First-principles data

LiTlCl4 [C2/m, No. 12]
functional: vdW-DF3-opt1
volume per atom: 23.4 Å³ per atom

VSe2H, freestanding sheet, parallel-stacked bilayer, Se on top of Se
functional: r2SCAN+D3(BJ)
valence band maximum below the vacuum level: 5.85 eV

MnCoFe6Pd2Ni2 [Pm, No. 6], 2:2 superlattice
functional: PBEsol
remark: doubtful
average DOS within approximately ±0.4 eV of the Fermi level: 0.990 states/eV per atom
spin polarisation near the Fermi level: -22.38 %
highest spin moment of any atom: 2.720 μ_B

Hf2Ge [I4/mcm, No. 140]
functional: PET-OMat-S (machine-learned potential)
volume per atom: 19.4 Å³ per atom

PbAt2, freestanding sheet, parallel bilayer, At-on-Pb stacking
functional: r2SCAN+rVV10
a-axis lattice constant: 4.612 Å
average nearest-neighbor distance ⟨dNN⟩: 3.316 Å
z_max − z_min of the atomic positions: 11.30 Å
center-to-center interlayer distance: 7.350 Å

Hf2CSe [R3m, No. 160]
functional: r2SCAN+SOC
average DOS within approximately ±0.4 eV of the Fermi level: 0.136 states/eV per atom

W3Pb [Pm-3n, No. 223]
functional: AM05
volume per atom: 16.8 Å³ per atom

HfV3 [P4/nmm, No. 129]
functional: r2SCAN
heat of formation: 0.08 eV/atom

ordered Hf0.5Ti0.5Cr2 [F-43m, No. 216], 1:1 superlattice
functional: PBEsol+DMFT
maximum long-time d-shell magnetic moment in the paramagnetic phase: 0.105 μ_B
largest unscreened (instantaneous) d-shell local moment: 2.018 μ_B
quasi-particle mass in units of the bare band mass: 1.226

Nb3S [Pm-3n, No. 223]
functional: r2SCAN
heat of formation: -0.25 eV/atom

ordered Sr0.5Ca0.5F2 [P4/mmm, No. 123], 3:3 superlattice
functional: DD-PBE0
computed band-gap energy: 12.19 eV

ScCoBC [Pmm2], 2 + 2 superlattice
functional: HSE06
heat of formation: -0.19 eV/atom